formula	case	functional	remark	result
elementary step CH2C(CH)CH* → CH2CCH* + CH* on RuAl(110) with mixed Al/Ru termination	-	rev-vdW-DF2	not checked against measurements	reaction energy with each species adsorbed separately -0.74 eV
organosilicate glass (SiCOH) with one methyl group to three Si (modelled as Si30C10O55H30)	reaction Si-CH3 + CH3OH → Si-OCH3 + CH4 of one molecule with one Si-CH3 bond, at one 1.84 Å bond picked for a low transition state, with the attacked Si bonded to 3 O and 1 C, and the leaving C to 3 H and 1 Si at angles of 110°, 111° and 112° to the bond	r²SCAN+rVV10	this method missed its lab check on reaction energies; the glass is a bond-switching model	energy change on reaction (starting from the free gas and the empty glass, by-product lost to the gas phase, negative if energetically favoured) -1.37 eV